compound  symmetry  method  remark  magnetization M [μB/atom]
GeSiO4  #109  HSE06  -  0.00
BiGaO3  Pcca  r2SCAN+rVV10  -  0.00
K2SrBr4  Pbam  r2SCAN  -  0.00
CaLa2Sb2  P4/mbm  r2SCAN+rVV10  -  0.00
Ga6SbBr6Cl5  #5  rev-vdW-DF2  -  0.00
Zr3TlC2S2  #166  r2SCAN  -  0.00
CsY3Ge5  #63  PBEsol  -  0.00
Co3PtCu2  P-3m1  r2SCAN  the magnetic order is undecided  1.00